Within r²SCAN+rVV10, monoclinic IrNiPS3 (space group P21) is found to have a maximum atomic magnetic moment μ_max of 1.20 Bohr magnetons, a μ_0M_s of 0.00 T and a ferromagnetic stabilization energy relative to the lowest competing magnetic order of -81 meV per magnetic atom.